Calculations on Rb2NaVF6 (space group R-3m) with r²SCAN+U shifted to the HSE06 gap yield a refractive index at long wavelengths of 1.47, an electronic permittivity of 2.16, a refractive index at 589 nm of 1.48, a Abbe number of 84, an onset of direct absorption at 1 per μm of 3.74 eV and a computed onset above band gap of 0.12 eV. With DFT-r2SCAN, we obtain for CaAg3Au (space group I4mm) a volume of 21.5 Å³/atom. Calculations on the 237Np Mössbauer resonance in Ce2NpN4 (space group Pbam) with DFT-r2SCAN yield an isomer shift against NpAl2 (Np) of -37 mm/s. With DFT-r2SCAN, we obtain for Sc2MgP2 (space group P4/mbm) an electrons per atom (filled shells, Sc 3d) of 2.0, a band centre from the Fermi level (filled shells, Sc 3d) of -2.70 eV, an electrons per atom (filled shells, P 3p) of 4.2 and a band centre from the Fermi level (filled shells, P 3p) of -3.63 eV.